First-principles data

According to DFT (PBEsol), the (010) surface plane of monoclinic Ga2SSeTe (No. 8) (d_slab = 7.8 Å) has a CBM depth below vacuum of 3.97 eV.
According to r2SCAN meta-GGA, monoclinic CuAlSSe (No. 9) has an effective mass of electrons of 0.20 m₀.
According to HSEsol, an In dopant on a Si site in tetragonal dihafnium silicide (No. 140) (substitution level 1/8) has a N(E) within ~0.4 eV of E_F of 0.350 states/eV per atom.
According to HSE06 hybrid DFT, the (010) surface plane of orthorhombic BaPd5Ga2 (No. 71) (d_slab = 10.6 Å) (remark: doubtful: it includes the strain energy of another functional's geometry) has a surface energy per unit area of 1.15 J/m2.
According to r2SCAN+rVV10, orthorhombic Ti6V6Cr2Cu (No. 69) (remark: doubtful) has a net magnetization of 0.43 μB/atom.
According to DFT (PBEsol), a neutral H interstitial defect in rhombohedral RuMn3S6 (No. 148) (30-atom host supercell) (remark: not the ground state) has a N(E) within ~0.4 eV of E_F of 0.556 states/eV per atom, a spin polarization near the Fermi level of -18.79 %, a total magnetization of the cell of 20.62 μ_B and a largest local magnetic moment (spin contribution) of 2.317 μ_B.
According to r2SCAN meta-GGA, a Zn dopant on a Ga site (site 4 of 8) in monoclinic ordered GaAs0.5Sb0.5 (No. 8) (substitution level 1/24) has a lattice constant a of 7.203 Å, a cell parameter along the b axis of 4.164 Å, a length of lattice vector c of 27.51 Å, an average distance from the dopant site to its 4 nearest neighbors of 2.529 Å and a relative change in mean atomic volume of -0.479 %.
According to vdW-DF3-opt2, orthorhombic Ti6NbBi (No. 38) has a cell volume per atom of 17.7 Å3/atom.
At the DFT (PBEsol) level, the (010) surface plane of orthorhombic CdGaNO (No. 29) (d_slab = 13.8 Å) shows a surface energy per unit area of 0.92 J/m2.
At the DFT-LDA level, the (001) surface of MgIr2O6 (P42/mnm) (18.5 Å film) shows a work function of 6.05 eV.
According to r2SCAN meta-GGA, Sr2CuSb (I4/mmm) has an arithmetic mean of the Voigt and Reuss shear moduli of 22.95 GPa, a Hill Young's modulus E_H of 57.05 GPa, an elastic stiffness coefficient c11 of 66.64 GPa, an elastic stiffness coefficient c12 of 28.29 GPa, an elastic stiffness coefficient c13 of 16.69 GPa and an elastic stiffness coefficient c33 of 76.52 GPa.
According to r2SCAN meta-GGA, the (001) surface plane of monoclinic ordered NiGe0.5Si0.5 (No. 11) (d_slab = 5.7 Å) has a work function of 4.45 eV.
According to r2SCAN meta-GGA, neutral antisite S on the Cu sublattice in orthorhombic CsCuS (No. 63) (36-atom host supercell) has a maximum change in position of a host atom of 0.366 Å.
According to r2SCAN meta-GGA, the (100) surface plane of orthorhombic ordered CdSe0.5Te0.5 (No. 31) (d_slab = 8.9 Å) has a CBM depth below vacuum of 3.97 eV.
At the LAK level, a slab cut parallel to the (110) plane of stannous selenide (≈8-Å-thick layer) shows a CBM depth below vacuum of 3.61 eV.
According to rMS-RPBEl, a Pt dopant on a Pd site in trigonal ScPdP (No. 157) (substitution level 1/9) (remark: doubtful: the average over energy may be far from the value at the Fermi level itself, and can even change the other way) has a N(E) within ~0.4 eV of E_F of 0.227 states/eV per atom.
At the r2SCAN meta-GGA level, ZrTiCoGe (Pmc21) shows a computed VBM–CBM gap of 0.00 eV.
At the MACE-MPA-0 (machine-learned potential) level, tetragonal NiAg2Cu4 (No. 107) shows a compression modulus of 114 GPa.
According to r2SCAN meta-GGA, the (110) surface plane of monoclinic CaV3O8 (No. 12) (d_slab = 14.0 Å) has a surface energy per unit area of 1.05 J/m2.
At the rev-vdW-DF2 level, a 2D form of orthorhombic SrO4Cl2 (No. 68) (layer count 1) shows an effective mass of electrons of 0.94 m₀.
According to HISS, a S dopant on a P site (site 2 of 2) in triclinic CsP2H3O6 (No. 2) (substitution level 1/4) has a computed gap between the highest occupied and lowest unoccupied levels of 3.131 eV, a total magnetization of the cell of 1 μ_B and a largest local magnetic moment (spin contribution) of 0.101 μ_B.
At the HSE06 hybrid DFT level, a Sn dopant on a Mg site in hexagonal MgAlB4 (No. 191) (substitution level 1/4) shows a N(E) within ~0.4 eV of E_F of 0.090 states/eV per atom.
At the HISS level, the (10-11) surface plane of rhombohedral Mo6Cr7 (No. 166) (d_slab = 8.2 Å) shows a computed VBM–CBM gap of 0.00 eV.
At the HSE06 hybrid DFT level, the (100) surface plane of monoclinic Sc5CO5 (No. 12) (d_slab = 14.2 Å) shows a computed VBM–CBM gap of 0.00 eV.